Calculated properties

* GdLuY2RuBr5 (P42/nnm): r2SCAN meta-GGA calculated energy band gap 0.2 eV
* black orthorhombic caesium lead iodide: G0W0 with spin-orbit coupling calculated energy band gap 2.0 eV
* BaCr2ReO6 (P6_322, No. 182): r2SCAN+U formation energy -2.3 eV/atom
* ScGaSb2 (R3m, No. 160): r2SCAN+rVV10 average volume per atom 28 Å^3/atom
* aluminium tantalate (AlTaO4) (I4_1/a, No. 88): HSE06 hybrid DFT calculated energy band gap 5.3 eV
* Se2S (C2, No. 5): r2SCAN+rVV10 net magnetization 0.0 Bohr magnetons per atom
* CuFe5O8 (F-43m, No. 216): r2SCAN+U formation energy -1.5 eV/atom
* Sr4Y4Mn2Fe3Zr3O24 (Cc, No. 9): r2SCAN meta-GGA energy of the lowest non-altermagnetic order relative to the lowest altermagnetic order 6.0 meV per magnetic atom, average altermagnetic (AM) splitting of opposite-spin bands 0.255 eV, largest altermagnetic band splitting 0.66 eV